DFT results

Q: What does GGA-PBEsol give for Mn1 O1 S1 Sr1 (R3m) (at a pressure of 4 GPa)?
A: The maximum site-projected spin moment is 4.745 μ_B.

Task: estimate the r²SCAN result for Mg1 Ni3 O12 V4 (C2/m).
Answer: maximum site-projected spin moment 1.580 μ_B

Q: What does PBE+U give for F8 Lu1 Ni2 (I-42m)?
A: The maximum site-projected spin moment is 1.970 μ_B.

Task: estimate the PBE+U result for Fe1 O6 Pt2 V1 (C2/c).
Answer: maximum site-projected spin moment 4.210 μ_B